Calculated properties

r2SCAN run on Ba4PI5 (P-1), substitutional Te impurity at the I site (site 3 of 3), 1 in 15 (remark: doubtful: the cells may differ in a second way, such as a distortion that only some of them made, so their differences needn't come from the stated change) finished: average nearest-neighbor distance at the 3-coordinate dopant site = 3.336 Å, atomic volume change ΔΩ/Ω0 = -3.434 %